Simulation summary

β-Ga2O3, Nb-for-Ga substitution, octahedral Ga site, charge state +1, 1 unpaired electron, no phonon–free-carrier scattering, 1×10²⁰ cm⁻³ by HSE06 (partly with r2SCAN force constants) + T-matrix and Boltzmann transport (remark: the same calculation in r2SCAN missed its lab check on dopants that give free carriers; the defect's scattering is probably a little low; leaves out scattering by the defect's spin or reorientation; the longest shear waves are probably too slow) → mean phonon-defect scattering rate from the force-constant change alone (1 THz) 0.073 ns⁻¹
CH3CH2I(ads) → CH2CH2I(ads) + H(ads) on acetylacetonate-covered Mo(110) (2.3 ligands/nm²), 1.75 nm² cell, acac: acetylacetonate by RPBE//rev-vdW-DF2 (remark: the layer has a lower arrangement that the search missed; the path may rise further; any barrier to entering the layer is left out; only an estimate, as no saddle converged; a reactant or product has no intact minimum; further bonds break past the saddle) → energy of the transition state relative to the gas-phase reactant 1.02 eV
AlH(CH3)Cl* on Al-terminated NiAl(100) by optB88-vdW//rev-vdW-DF2 (remark: the same calculation in rev-vdW-DF2 missed its lab check) → adsorption energy (negative if bound) -2.56 eV, formation energy (against Al(s), CH4(g), HCl(g) and H2(g)) -2.80 eV
amorphous oxide of In and Zn in the atomic ratio 1:1, O atom (bonded to 3 In and 1 Zn; 3.94 Å from the defect) at an O vacancy holding one H (charge -1; as H on metal; the missing O was bonded to 1 In and 2 Zn; nearest metals Zn at 1.7 Å, Zn at 1.9 Å, In at 2.1 Å, Zn at 3.3 Å and Zn at 3.5 Å) by LAK on r2SCAN geometries (remark: such values missed their lab check; a learned potential made the glass; it may ionize in a larger cell; metals trap two of the electrons, and in HSE06 such forms are almost never as stable as charge +1) → quadrupole coupling C_Q of ¹⁷O -1.29 MHz
amorphous SiBCN with 8% H (modelled as Si28B24N54C8H10), one Xe atom, at one cell's lowest site, centred 3.09 Å from the nearest atom of the undisturbed glass, closest contact Xe to H 3.10 Å, at rest by r2SCAN+rVV10 (remark: the glass is a bond-switching model) → Bader charge of Xe 0.01 e, largest displacement of an atom of the glass 0.02 Å, strain energy of the glass 0.00 eV
Ca/Mo co-substituted Pca2₁ ZrO2 (Ca on 6.25% of cation sites, Mo on 6.25% of cation sites), 0 GPa, Zr28Ca2Mo2O64 quasirandom supercell, single configuration, single domain, 1-axis on the long axis, 3-axis on the polarization vector as defined from cubic fluorite by r2SCAN+rVV10 (remark: not checked against measurements) → piezoelectric constant d33,f of a clamped film (along c) -6.19 pm/V
V2N (space group P-31m, #162), Sb-for-N substitution, most stable of the symmetry-inequivalent sites by DFT (r2SCAN) (remark: not checked against measurements) → solution energy (against bulk Sb and N2) 9.03 eV
chlorinated (-111) facet of m-HfO2 carrying 9.2 Cl per square nanometre, ligand transfer Cl* + SiI(CH3)3 → I* + SiCl(CH3)3, which hands I to a top Hf atom (originally bonded to 4 O and 3 Cl), 1.31 nm² supercell by r2SCAN+rVV10 (remark: not checked against measurements; a far lower form of the product probably exists; includes a rearrangement after desorption; includes the strain of a crowded layer) → desorption energy of the gaseous product -1.53 eV
Nb2N (space group P-31m, #162), Be-for-N substitution, most stable of the symmetry-inequivalent sites by DFT (r2SCAN) → Bader charge of Be 0.24 e, magnetic moment of Be 0 μB, relaxation volume 6.3 Å³, shortest Be-Nb distance 2.27 Å
GaN(10-10) passivated with one NH2 group on every outermost Ga and one H atom on every outermost N, band of the N-H stretch of weakly hydrogen-bonded NH bonded to Ga and Si (one mode per cell) at the reacting site after the step N-H* + SiMe3(NMe2) → N-SiMe3* + HNMe2, 1.0 nm² surface cell by rev-vdW-DF2 (remark: the product may have lower forms) → harmonic wavenumber 3303 cm-1
rutile (TiO2), pair made of a F-for-O substitution and an Al-for-Ti substitution, charge -1, spin 1/2, about C1 symmetry, nucleus: Ti with 6 O at 1.92 to 2.00 Å, 3.57 Å from the atom with the most spin, mean of 2 alike by hybrid DFT (HSE06) (remark: not checked against measurements) → quadrupole coupling eQVzz/h of ⁴⁷Ti -13.8 MHz, field-gradient asymmetry η 0.61
the reaction RuF5* → RuF4* + F* on Al-terminated RuAl(100) precovered with 2.8 CH3CH(CH2)CH3 per nm², 1.07 nm² cell by harmonic transition-state theory on optB88-vdW//rev-vdW-DF2 (remark: the same calculation in rev-vdW-DF2 missed its lab check on clean surfaces' barriers; it may split as it lands; may be too fast, as any rise to the separated fragments isn't counted) → log10 of the forward rate constant in s⁻¹ (200 °C) 6.6, log10 of the forward rate constant in s⁻¹ (300 °C) 7.8, log10 of the forward rate constant in s⁻¹ (400 °C) 8.6
TiRu (space group Pm-3m, #221), vacancy-mediated migration of Nb, substitutional on the Ti site, paired with V_Ti by optB86b-vdW on r2SCAN geometries (remark: the same calculation in r2SCAN missed its lab check) → activation energy of diffusion at a fixed vacancy concentration 2.80 eV
clean Ge(100)-p(2×2) with buckled dimers, band of the antisymmetric C-H stretch of CH3 bonded to N (the higher in wavenumber of 2 such; 6 modes per cell) at the reacting site after the step Hf(NEtMe)4 → Hf(NEtMe)3* + NEtMe*, 1.3 nm² surface cell by rev-vdW-DF2 (remark: not checked against measurements; the product may have lower forms) → infrared intensity (per cell, field normal to the surface) 21 km/mol
wurtzite CdS (P63mc) with Ga on 1.39% of the Cd sites (2.8×10²⁰ cm⁻³), periodic array of neutral dopants, at the undoped r2SCAN+rVV10 lattice, no spin-orbit coupling by TASK on r2SCAN geometries (remark: the same calculation in HSE06 missed its lab check) → Fermi level above the valence band edge 3.297 eV, rise of the absorption edge 0.587 eV, optical effective mass of the electrons 0.343 m_e, unscreened plasma energy 1.06 eV
one Cu atom adsorbed on two epitaxial Cu monolayers constrained to the in-plane lattice of their Pt(111) substrate by transition-state theory on PBEsol (remark: not checked against measurements; a lower route may have been missed; it's partly embedded in the top layer; the added element's arrangement is assumed) → rate per path of hopping in the easiest direction (25 °C) 4.5e+09 s⁻¹, rate per path of hopping in the easiest direction (100 °C) 1.8e+10 s⁻¹, rate per path of hopping in the easiest direction (250 °C) 8.9e+10 s⁻¹, rate per path of hopping in the easiest direction (400 °C) 2.2e+11 s⁻¹
amorphous oxide of In and Zn in the atomic ratio 1:3, O atom (bonded to 4 Zn; 3.78 Å from the defect) at an O vacancy with one H 4.1 Å away (charge -1; as H on metal; the missing O was bonded to 1 In and 3 Zn; the metals nearest to the vacant site are In at 1.4 Å, Zn at 1.8 Å, Zn at 2.1 Å, Zn at 2.7 Å and Zn at 3.3 Å) by HSE06 on r2SCAN geometries (remark: such values missed their lab check; a learned potential made the glass; it may ionize in a larger cell; metals trap two of the electrons, and in HSE06 such forms are almost never as stable as charge +1) → quadrupole coupling C_Q of ¹⁷O 3.42 MHz
third intermediate in the aqueous cleavage of the Si-N bond of Si(NH2)F2-N(SiH3)2 (a cluster model of silicon nitride) by two HF, 3 further explicit waters, etchant at 1 mol/L, its parts already together, associative path; at this point: adduct by ωB97M-V/SMD//B3LYP-D4 → Si-N Wiberg bond order (bond to the leaving group) 0.47, intrinsic atomic orbital charge on the central Si 1.94 e, intrinsic atomic orbital charge on the leaving N -1.08 e
cubic diamond (C), pair made of a lattice vacancy and a Be substitutional, spin state with total moment 1 μB for defect charge +1 and 0 μB for defect charge 0 by HISS (remark: such values missed their lab check) → relaxation energy (charge +1, from the geometry of charge 0) 0.22 eV, Huang Rhys factor (charge +1, from the geometry of charge 0) 3.4, effective phonon energy (charge +1, along the +1/0 configuration coordinate) 65 meV, relaxation energy (charge 0, from the geometry of charge +1) 0.24 eV, Huang Rhys factor (charge 0, from the geometry of charge +1) 3.5, effective phonon energy (charge 0, along the +1/0 configuration coordinate) 69 meV
elementary step OH* + * → H* + O* on Ir(211) with 9.1 O/nm² pre-adsorbed, supercell area of 1.09 nm² by harmonic transition-state theory on RPBE//rev-vdW-DF2 (remark: the layer rearranges into a higher form than its reference, and a lower one may exist; the layer has a lower arrangement that the search missed; the search may have missed a lower arrangement of the layer) → log10 of the forward rate constant in s⁻¹ (200 °C) 0.0, log10 of the forward rate constant in s⁻¹ (300 °C) 2.3, log10 of the forward rate constant in s⁻¹ (400 °C) 3.9
amorphous In-Ga oxide (In:Ga = 1:1), O atom (neighbours Ga at 1.85 Å (which has 4 O), In at 2.15 Å (5 O), In at 2.22 Å (6 O), In at 2.23 Å (5 O); 1.47 Å from the defect) at an O vacancy (charge +2; the missing O was bonded to 3 In and 1 Ga; nearest metals In at 2.0 Å, In at 2.1 Å, Ga at 2.3 Å, In at 2.5 Å and Ga at 3.3 Å) by DFT (r2SCAN) (remark: such values missed their lab check; a learned potential made the glass) → quadrupole coupling C_Q of ¹⁷O 1.54 MHz, field-gradient asymmetry η 0.42
Zn diffusion along the Σ3(111)[1-10] symmetric tilt GB in fcc Cu by DFT (r2SCAN) (remark: this method missed its lab check) → energy of the substitutional Zn above the most stable state of Zn there 0.00 eV, energy of the pair of substitutional Zn and a vacancy on Cu sites above the most stable state of Zn there 1.10 eV
Rh(C2H4)2(acac) adsorbed on Rh(111) precovered with 1.3 acac per nm², 1.57 nm² cell, acac: acetylacetonate by rev-vdW-DF2 (remark: this method missed its lab check on clean surfaces; it may split as it lands) → change in adsorption energy from the clean surface (positive if weaker) 0.16 eV
α-BeO, Na-for-Be substitution by DFT (r2SCAN) → distance from the Na atom to its nearest neighbour, O (charge 0) 1.96 Å, displacement of the Na atom from the lattice site (charge 0) 0.13 Å